Calculated properties

Calculations on Cd2HgSeTe2 in P3m1 with SevenNet-0 (machine-learned potential) (remark: without LO-TO splitting) yield a maximum zone-center phonon frequency (no LO-TO splitting) of 152 1/cm.
With rVV10, we obtain for Ge2SSe in Pmc21 an a-axis lattice constant of 3.833 angstrom, a length of lattice vector b of 4.483 angstrom, a cell length c of 11.03 angstrom, a crystallographic density Dx of 4.489 g/cm^3 and an average nearest-neighbor distance of 2.513 angstrom.
Calculations on Pb3ZrTi2O9 in Pm (+1.5% [100]/[010] shear strain) with r²SCAN yield an average nearest-neighbor distance of 2.017 angstrom, a minimum first-shell coordination distance d_min of Zr of 1.968 angstrom and a distance from Zr to its farthest first-shell neighbor of 2.411 angstrom.
Calculations on CsB2VO6 in Pmn21 with PBE+U yield a highest spin magnetic moment among all atomic sites of 0.000 μ_B.
Calculations on cubic perovskite CsPbBr3 (+1.5% equibiaxial strain in (001)) with LAK yield a theoretical lowest direct bandgap of 2.428 eV.
Calculations on ZrTiV2O8 in C222 (ε_[100] = -1.5%, uniaxial) with PET-OMat-S (machine-learned potential) yield a volume of 12.3 Å3/atom.
Calculations on vacancy-ordered double perovskite Cs2TeCl6 in Fm-3m (-0.8% uniaxial strain along [110]) with GGA-PBE (remark: doubtful) yield a reciprocal of the direction-averaged inverse hole effective mass of 2.635 m0.
Calculations on TiW5N6 in C2/m with GGA-PBEsol yield a DOS near EF (about ±0.4 eV) of 0.416 states/eV per atom.
Calculations on ZrPtSi in Pnma (+1.5% equibiaxial strain in (001)) with GGA-PBEsol yield a distance from Si to its farthest first-shell neighbor of 2.854 angstrom and a strain component in the direction normal to (001) of -1.010 %.
With GGA-PBEsol, we obtain for Zr2Ta5C7 in C2/m a minimum optical phonon frequency ω_min at the Γ point (imaginary modes negative) of 106.1 1/cm.
With r²SCAN, we obtain for TaWMoN3 in R3 (remark: doubtful: it includes the strain energy of another functional's geometry) an E_form of -0.66 eV atom⁻¹.
Calculations on LuBi2 in Cmce with MACE-MPA-0 (machine-learned potential) yield a volume of 29.7 Å3/atom.
Calculations on a freestanding sheet of NbWTe4 (in-plane strain: +3%, biaxial) with GGA-PBE yield a DOS near EF (about ±0.2 eV) of 0.672 states/eV per atom, a strain energy Es of 15.06 meV per atom and an avg. in-plane σ2D (tension > 0) of 2.128 N/m.
Calculations on TaMo in Cmmm with GGA-PBE (remark: without LO-TO splitting) yield a maximum zone-center phonon frequency (no LO-TO splitting) of 214 1/cm.
With LDA, we obtain for LiBeP in P4/nmm (+0.5% equibiaxial strain in (001)) a strain energy Es of 0.364 meV per atom and an average in-plane stress (tensile positive) of 0.931 GPa.
Calculations on AgCuI2 in P3m1 with PBE0+D3(BJ)-ATM yield a theoretical energy band gap of 3.16 eV.
Calculations on Fe3CoNi2 in C2/m with PET-OMat-S (machine-learned potential) yield a volume of 11.2 Å3/atom.
With GGA-PBE, we obtain for SnWO5 in Pmn21 a volume of 14.5 Å3/atom.
With GGA-PBEsol, we obtain for Sr3FeN3 in P63/m a net magnetization of 0.00 Bohr magnetons per atom.
With GGA-PBEsol, we obtain for PbSrTi2O6 in Amm2 (on the lattice of BaSrTi2O6) (remark: doubtful) a reciprocal of the direction-averaged inverse hole effective mass of 1.450 m0.
Calculations on ZnPbPAs in P3m1 with PBE+D3(BJ) yield a theoretical energy band gap of 0.00 eV.
With PET-OMat-S (machine-learned potential), we obtain for NaLiBa2Bi2 in P-62m an arithmetic mean of the Voigt and Reuss shear moduli of 11.70 GPa, a Hill-averaged Young's modulus of 30.02 GPa, an elastic modulus C11 of 30.59 GPa, an elastic modulus C12 of 18.07 GPa, an elastic modulus C13 of 16.10 GPa and an elastic modulus C33 of 48.78 GPa.
Calculations on GeSi7 in P-4m2 with GFN1-xTB (tight binding) yield a theoretical lowest direct bandgap of 0.495 eV.
With SevenNet-0 (machine-learned potential), we obtain for Hf2SSeTe2 in C2/m a volume of 28.0 Å3/atom.